First-principles data

r2SCAN meta-GGA gives Sn4ZnIr3La2 (space group P-4m2) a N(EF) of 0.57 per eV per atom.
r2SCAN meta-GGA gives Pd2SrAsH (space group Cmcm) a CIELAB lightness L* of 64, a redness (a*) of 3, a color parameter b* of -1 and a CIE 1976 a,b chroma of 3.
r2SCAN meta-GGA gives PtCo4Fe3 (space group P4/mmm) a ρλ along the worst axis of 11.3 ×10⁻¹⁶ Ω m² and a spin polarization P of the electric current of 71 %.
r2SCAN meta-GGA predicts that TaMnCoAl (space group F-43m) has an electron DOS effective mass of 3.1 m_0, an effective density of states for electrons at T = 300 K of 1.4e+20 cm⁻³, an energy distance from the lowest conduction band to the next of 0.14 eV, a hole effective mass of 0.95 m_0, a hole DOS mass mdh of 1.8 m_0 and a Nv at 300 K of 6e+19 cm⁻³.
HSE06 hybrid DFT predicts that K2MnS2 (space group Ibam) has a calculated VBM–CBM gap of 3.64 eV.
r2SCAN meta-GGA gives Ni6Nb2Ta5 (space group R-3m) an average Ta Bader charge of 0.65 e, an average Nb Bader charge of 0.67 e and an average Ni Bader charge of -0.76 e.
r2SCAN meta-GGA gives Ba2YB18 (space group P4/mmm) an elastic constant C11 of 437 GPa, an elastic constant C12 of 24.6 GPa, an elastic constant C13 of 24.0 GPa, an elastic constant C33 of 432 GPa, an elastic constant C44 of 79.9 GPa and an elastic constant C66 of 96.2 GPa.
r2SCAN meta-GGA predicts that GaGeF5 (space group Immm) has a pressure derivative of the band gap of -54.4 meV/GPa, a calculated band gap volume deformation potential of 4.58 eV, a calculated dE_g^dir/d ln V of 1.71 eV and a bulk modulus (K) of 84.3 GPa.